crystal, case, theory, remark, core-level Ga 2p3/2 binding-energy shift (relative to the substrate's own line) [eV]
amorphous InGaZnO4 with 6.9 OH groups/nm², "surface Ga atom (bonded to 4 O, and to N of the adsorbate; 0.7 Å below the adsorbate-free surface's top heavy atom) beside reacted ZrCp(NMe2)3 (turned into C11H24N3Zr (with H from the slab, on Ga and O)), coverage 0.86 per nm²", HSE06 ΔSCF on r2SCAN+rVV10 geometries, "its lab check passed, but had no case like this; one small patch, and a learned potential made the glass; the surface is metastable, as it has a lower form; other products may be lower", 0.46